a-InGaZnO4 (cooling rate 270 K/ps), O atom (bonded to 3 Ga and 1 Zn; to 3 Ga without the defect; 2.63 Å from the defect) at interstitial H (charge -1; as H on metal; nearest metals Ga at 1.7 Å, In at 2.3 Å, Ga at 2.5 Å, Ga at 2.6 Å and Zn at 3.1 Å) / r2SCAN (remark: not checked against measurements; a learned potential made the glass; usually not the lowest form at this charge; without the cell's charged background, about 0.2 eV higher per unit of positive charge; with the core hole its sign may differ) / initial-state O 1s binding-energy shift (relative to its element's mean in the defect-free film): -0.55 eV / initial-state O 1s binding-energy shift (relative to the same atom without the defect): -0.27 eV